Calculations on KNbS<sub>2</sub> in P6<sub>3</sub>/mmc, #194 with HSE06+D3 yield a formation energy per atom of -1.46 eV atom⁻¹. Calculations on AcCuSn in P6<sub>3</sub>/mmc, #194 with r2SCAN yield a formation energy per atom of -0.62 eV atom⁻¹.